At the PBEsol on HSE06 geometries level, P(Ge)-Y(Ge) in α-quartz germanium(IV) oxide [P3121, #152] (charge +1, spin 1/2, about C1 symmetry, nucleus: O with 1 Ge at 1.71 Å and 1 Y at 2.06 Å, 2.87 Å from the atom with the most spin) (remark: a lower, rearranged state exists) shows an isotropic ¹⁷O hyperfine coupling a of -9.56 MHz, an axial ¹⁷O hyperfine coupling b (A∥ = a + 2b) of -23.1 MHz, a quadrupole coupling eQVzz/h of ¹⁷O of -4.73 MHz and a net spin on the atom (in its Voronoi cell) of 0.152 electrons.